Computed values

[r2SCAN] Pd1 Si1 (Pnma), isostructural with MnP, axes chosen so that b < a < c, pulled parallel to [001], only the axial stress nonzero: distance between the Pd-Si neighbours that the load stretches most (at 12.5% tensile strain) = 2.701 Å, distance between the Pd-Si neighbours that the load stretches most (at 15% tensile strain) = 2.761 Å, distance between the Pd-Si neighbours that the load stretches most (at 17.5% tensile strain) = 2.833 Å, distance between the Pd-Si neighbours that the load stretches most (at 20% tensile strain) = 2.947 Å
[PBEsol] Al substituting for Ru at the coincidence interface of RuAl(110) with Ta-terminated WC-type TaN(0001), one antisite atom per 1.51 nm², matched at 6:10 surface cells, rotated by 24.7°, TaN strained by 1.6% and -0.5% (remark: not checked against measurements; an idealized interface, with no sites tried inside the TaN): segregation energy from a substitutional site in bulk RuAl (negative if bound) (most stable site) = 0.11 eV
[harmonic transition-state theory on RPBE//rev-vdW-DF2] decomposition of MoI4* to MoI3* + I* over silicon-terminated tetragonal MoSi2(112) with preadsorbed molybdenum (19.4 atoms/nm²), A = 1.24 nm² (remark: the surface itself rearranges; the layer rearranges into a lower form than its reference; an adsorbed state may be short-lived; it may split as it lands; the barrier may be too high, as the path starts above the reactants' lowest state; only an estimate, as no saddle converged; may be too fast, as any rise to the separated fragments isn't counted; further bonds break past the saddle): log10 of the forward rate constant in s⁻¹ (200 °C) = 6.2, log10 of the forward rate constant in s⁻¹ (300 °C) = 7.4, log10 of the forward rate constant in s⁻¹ (400 °C) = 8.2
[PBEsol] Hf0.75Zr0.25O2 (polar orthorhombic Pca2₁) doped with Al on 6.25% of the cation sublattice and charge-balanced by vacancies on 1.56% of O sites, stress-free, single Hf23Zr7Al2O63 special quasirandom structure, collective polarization reversal through the Pbcm intermediate with oxygen crossing the cation planes (remark: not checked against measurements): switching barrier = 146.7 meV per formula unit, energy of the reversed state relative to the start, with the dopants left in place = 9.3 meV per formula unit, spontaneous polarization (half the charge switched along c) = 71.4 μC/cm²
[r²SCAN+rVV10] wurtzite-type GaN with gadolinium substituted on 33.3% of the cation sites, (0001) film, in-plane biaxial strain -2%, a single quasi-random Ga32Gd16N48 configuration: mean in-plane stress (positive if tensile) = -4.6 GPa
[PBE0-D3(BJ)//ωB97X-D3(BJ)] gas-phase dissociative electron attachment e⁻ + MgCpCl → MgCl + Cp⁻ (remark: not checked against measurements): thermochemical threshold energy at 0 K = 1.74 eV
[RPBE] copper at the coincidence-lattice interface between the (111) face of Ir and the (0001) face of Ti, A = 1.02 nm² per solute, coincidence lattice of 16:13 surface meshes, azimuthal rotation 13.9°, Ti strained by 2.7% and 2.7% (remark: the same calculation in r2SCAN missed its lab check; an idealized interface, with no sites tried inside the Ti; the interface's composition is only metastable; a lower structure may exist; the conductor would break within itself first): Rice-Wang change in the work of separation per solute atom (negative if embrittling) (solute on the Ir fracture surface) = -0.16 eV
[harmonic transition-state theory on r²SCAN+rVV10//rev-vdW-DF2] the reaction SiH2Cl2* → SiH2Cl* + Cl* on Si-terminated NbSi2(10-12) precovered with 13.7 Si per nm², 1.53 nm² cell (remark: the same calculation in rev-vdW-DF2 missed its lab check on clean surfaces' barriers; the layer has a lower arrangement that the search missed): log10 of the forward rate constant in s⁻¹ (200 °C) = 5.6, log10 of the forward rate constant in s⁻¹ (300 °C) = 6.6, log10 of the forward rate constant in s⁻¹ (400 °C) = 7.4, log10 of the reaction probability per collision from the gas (300 °C) = -5.5
[HSE06] N vacancy near the interface of SiO2 on Si3N4 (model 2), 3-coordinated site (all Si) in amorphous Si3N4, 6.3 Å away from interface 2 (remark: one site in one model; this method missed its lab check): transition level above valence band of amorphous SiO2 (+1/0) = 4.13 eV, transition level below conduction band of amorphous SiO2 (+1/0) = 3.35 eV, transition level above valence band of amorphous Si3N4 (0/-1) = 2.61 eV, transition level below conduction band of amorphous Si3N4 (0/-1) = 1.83 eV, transition level above valence band of amorphous SiO2 (0/-1) = 5.22 eV, transition level below conduction band of amorphous SiO2 (0/-1) = 2.25 eV
[optB88-vdW//rev-vdW-DF2] reaction 3/2 [RhCl(CO)2]2(g) + 11/6 Si3H8(g) → Rh3Si4(s) + 3/2 SiCl2(g) + 6 CO(g) + 22/3 H2(g) (remark: this method missed its lab check, putting depositions too far uphill): electronic reaction energy = -0.69 eV
[RPBE on rescaled r²SCAN geometries] Mo (Im-3m), substitutional-interstitial Cl-N pair (Cl on the Mo site), 108-site supercell, pair distance 2.78 Å, no shared host neighbors, N coordinated to 5 Mo (remark: not checked against measurements; the interaction reaches far, so further shells and periodic images may matter): binding energy (positive if they attract) = 0.761 eV
[r²SCAN+rVV10] wurtzite-type ZnS with magnesium substituted on 33.3% of the cation sites, zero stress, one Zn32Mg16S48 SQS supercell, best unconstrained minimum-energy path found for switching 48 f.u.: volume per cation site (at the transition state) = 41.67 Å³, c/a ratio (at the transition state) = 1.629, calculated band gap (at the transition state) = 2.97 eV
[DD-PBE0 on HSE06 geometries] 4H-SiC, Hg atom occupying a Si lattice site (Hg_Si), 4H polytype, charge 0, spin 1, on the hexagonal site of Si, about Cs symmetry, nucleus: Si with 4 C at 1.85 to 1.89 Å, 1.85 Å from the atom with the most spin, mean of 4 alike: net spin on the atom (in its Voronoi cell) = 0.006 electrons
[ωB97X-D3(BJ)] gas-phase reaction SiH[N(CH3)2]3 + SiH2Cl2 → SiCl[N(CH3)2]3 + SiH3Cl: reaction entropy at 298 K and 1 bar = 0.6 J/(mol K), zero-point contribution to the reaction enthalpy = -1.0 kJ/mol
[LAK ΔSCF on r²SCAN geometries] amorphous indium zinc oxide with an atomic In:Zn ratio of 1:5, O atom (neighbours Zn at 1.94 Å (which has 4 O), Zn at 1.94 Å (4 O), In at 2.06 Å (5 O)), pristine, quenched model 6 (remark: not checked against measurements; a learned potential made the glass): core-level O 1s binding-energy shift (relative to its element's mean in the defect-free film) = -0.20 eV
[r2SCAN] amorphous In-Zn oxide (In:Zn = 2:1), O atom (bonded to 4 In; 2.74 Å from the defect) at interstitial H (charge -1; as H on metal; nearest metals In at 1.9 Å, In at 2.0 Å, Zn at 2.9 Å, In at 3.1 Å and In at 3.1 Å) (remark: not checked against measurements; a learned potential made the glass; usually not the lowest form at this charge; without the cell's charged background, about 0.2 eV higher per unit of positive charge; with the core hole its sign may differ): initial-state O 1s binding-energy shift (relative to its element's mean in the defect-free film) = -0.12 eV, initial-state O 1s binding-energy shift (relative to the same atom without the defect) = -0.03 eV
[HSE06] interstitial O near the interface of orthorhombic HfO2(100) on amorphous SiO2, 4.8 Å into the amorphous SiO2 from interface 1, bonded to 2 Si at charge 0, bonded to 2 Si at charge -2 (remark: one site in one model; the defect moves or rebonds away from this site; its depth differs with its charge; this method missed its lab check): transition level above valence band of orthorhombic HfO2 (0/-2) = 2.87 eV, transition level below conduction band of orthorhombic HfO2 (0/-2) = 3.16 eV, transition level above valence band of amorphous SiO2 (0/-2) = 3.39 eV, transition level below conduction band of amorphous SiO2 (0/-2) = 4.08 eV
[HSE06] interstitial C near the interface of amorphous HfO2 on amorphous InGaZn4O7, 1.1 Å into the amorphous InGaZn4O7 from interface 2, bonded to 3 O at charge +4, bonded to 1 In + 2 O at charge 0, Fermi level at the VBM of amorphous InGaZn4O7, against graphite (remark: one site in one model; includes a wider rearrangement of the stack; the defect moves or rebonds away from this site; not converged with the cell's size; not checked against measurements): formation energy (charge +1) = 1.14 eV, formation energy (charge 0) = 3.16 eV
[LC-ωPBE-D3(BJ)/SMD//B3LYP-D4] the aqueous reaction HF + Si(NH2)(SiH3)2(NHSiH3) → SiH3(NH2) + SiF(NH2)(SiH3)2, undissociated molecules at 1 mol/L in pure water, no explicit solvent (remark: checked against only a few measurements; the continuum hydrates HF too weakly): Gibbs energy of reaction at 25 °C = -68.0 kJ/mol
[ωB97X-D3(BJ)] gaseous Mo(CO)5(SMe2)⁺, doublet, cation of: pentacarbonyl(dimethyl sulfide)molybdenum: highest Hirshfeld spin population on one carbonyl ligand = 0.11, Hirshfeld spin population on the dimethyl sulfide ligand = 0.08
[rev-vdW-DF2] cyclo[CH(O)CHCHCHCHCH] adsorbed on Rh(100): net Bader charge on the adsorbate = -0.65 e, work function change on adsorption (one adsorbate per 1.16 nm²) = -0.77 eV, highest harmonic wavenumber of the adsorbate = 3089 cm-1
[r2SCAN] amorphous In-Ga oxide (In:Ga = 3:1), O atom (bonded to 3 In; 3.06 Å from the defect) at interstitial H (charge -1; as a hydroxyl; nearest metals Ga at 2.3 Å, In at 2.6 Å, In at 2.8 Å, Ga at 3.0 Å and In at 3.3 Å) (remark: not checked against measurements; a learned potential made the glass; the structure isn't a minimum in HSE06; it may ionize in a larger cell; metals trap two of the electrons, and in HSE06 such forms are almost never as stable as charge +1; includes a lasting rearrangement of the glass; without the cell's charged background, about 0.2 eV higher per unit of positive charge; with the core hole its sign may differ): initial-state O 1s binding-energy shift (relative to its element's mean in the defect-free film) = -0.19 eV, initial-state O 1s binding-energy shift (relative to the same atom without the defect) = 0.10 eV
[r2SCAN] a-InGaZnO4 (low density, 5.24 g/cc), Zn atom (bonded to 4 O and 1 H; to 4 O without the defect; 1.94 Å from the defect) at an O vacancy with one H 3.1 Å away (charge -1; as H on metal; the missing O was bonded to 1 In, 2 Ga and 1 Zn; the metals nearest to the vacant site are Zn at 1.6 Å, In at 2.0 Å, Ga at 2.3 Å, In at 3.2 Å and Ga at 3.4 Å) (remark: such values missed their lab check; a learned potential made the glass; it may ionize in a larger cell; metals trap two of the electrons, and in HSE06 such forms are almost never as stable as charge +1): quadrupole coupling C_Q of ⁶⁷Zn = 39.3 MHz, field-gradient asymmetry η = 0.14
[LDA] perovskite BaTiO3 where K substitutes for 4 Ba and Ta substitutes for 4 Ti, per 8 formula units, single SQS, fully relaxed, space group Cc, pseudocubic a ≤ b ≤ c (remark: not checked against measurements; the cell is polar, so this may be a frozen ferroelectric's response; includes local shifts around the defects): ionic polarization from formal charges = 10.2 μC/cm²
[r2SCAN] amorphous In-Ga oxide (In:Ga = 2:1), Ga atom (bonded to 5 O; 3.66 Å from the defect) at an O vacancy (charge 0; the missing O was bonded to 2 In and 1 Ga; nearest metals Ga at 1.6 Å, In at 1.9 Å, In at 2.6 Å, Ga at 3.1 Å and In at 3.6 Å) (remark: not checked against measurements; a learned potential made the glass; with the core hole its sign may differ): initial-state Ga 1s binding-energy shift (relative to its element's mean in the defect-free film) = 0.21 eV, initial-state Ga 1s binding-energy shift (relative to the same atom without the defect) = 0.00 eV
[HSE06] alpha-quartz SiO2 (P3221), F on O's site next to a vacancy of O, net spin 1 μB at charge +2 and 0 μB at charge +1, in a metastable form at charge +1 (remark: one charge is never the lowest (negative U); the pair isn't bound at some charges; such energies were too low in their lab check): vertical emission energy if radiative (electron capture at charge +2) = 3.51 eV, vertical photoionization energy (electron release from charge +1) = 7.05 eV, vertical emission energy if radiative (hole capture at charge +1) = 0.77 eV, vertical photoionization energy (hole release from charge +2) = 4.32 eV
[HSE06] bixbyite In2O3 (Ia-3), Mg–Ge defect pair (Mg_In–Ge_In), charge +1, spin 1/2, on the In site with 6 O at a mean 2.18 Å and the In site with 6 O at a mean 2.19 Å, about C1 symmetry, nucleus: O with 1 Mg at 2.12 Å and 2 In at 2.29 to 2.32 Å, with the most spin (remark: a lower, rearranged state exists): principal ¹⁷O hyperfine value (smallest in size) = 64.5 MHz, principal ¹⁷O hyperfine value (middle in size) = 66.6 MHz, principal ¹⁷O hyperfine value (largest in size) = -279 MHz, core-polarization part of the isotropic ¹⁷O hyperfine coupling = 99.5 MHz
[r2SCAN] HfO2 (Pca21), C on O's site, on the O site with 4 Hf neighbours at a mean 2.18 Å, net spin 1 μB at charge -1 and 0 μB at charge -2 (remark: this method missed its lab check): transition level above valence band (-1/-2) = 2.37 eV, transition level below conduction band (-1/-2) = 2.57 eV
[r²SCAN+rVV10] rutile-phase SnO2(110), clean, band of the symmetric Hf-O stretch of O bonded to Hf and two Sn (mixed with the skeletal bend at Sn bonded to six O; one mode per cell) at the reacting site after the step HfCl4 → HfCl3* + Cl*, simulation cell of 1.3 nm² (remark: not checked against measurements; the product may have lower forms): infrared intensity (per cell, field normal to the surface) = 68 km/mol
[RPBE//r²SCAN+rVV10] clean (110) surface of GaAs strained in-plane by +3.0%, neutral P atom on As's site, surface supercell of 1.44 nm² (remark: r2SCAN+rVV10 missed its lab check): segregation energy from the sixth atomic layer to the top atomic layer (negative if favourable) = 0.18 eV, segregation energy from the sixth atomic layer to the second atomic layer (negative if favourable) = -0.01 eV, segregation energy from the sixth atomic layer to the third atomic layer (negative if favourable) = 0.03 eV, segregation energy from the sixth atomic layer to the fourth atomic layer (negative if favourable) = 0.00 eV
[rev-vdW-DF2] SiH2CH3 adsorbed on Co/Si-terminated CoSi(100) precovered with 8.5 Cl per nm², 1.17 nm² cell (remark: the surface itself rearranges; the layer rearranges into a higher form than its reference, and a lower one may exist): net Bader charge on the adsorbate = 0.23 e, work function change on adsorption = -0.23 eV, highest harmonic wavenumber of the adsorbate = 3088 cm-1
[r2SCAN] Hf1 O4 Zr1 (Pc), Ti–Al defect pair (Ti_Hf–Al_Zr), polar o-phase, (001) planes stacked Hf/Zr/Hf/Zr, q = -1: Bader charge of O (one atom 3.9 Å from the defect's centre, the lower in value of 2 sorts there) = -1.38 e, Bader charge of O (one atom 3.9 Å from the defect's centre, the higher in value of 2 sorts there) = -1.31 e, Bader charge of O (one atom 4.0 Å from the defect's centre) = -1.30 e, Bader charge of Hf (one atom 5.3 Å from the defect's centre) = 2.65 e